First-principles data

Calculations on silver impurity at the Σ5 (310)[001] symmetric tilt boundary in fcc rhodium (1.09 at/nm² of solute) with RPBE (remark: the same calculation in r2SCAN missed its lab check) yield a most negative segregation energy among the sites, from the most stable site in bulk Rh (negative = attractive) of -0.71 eV.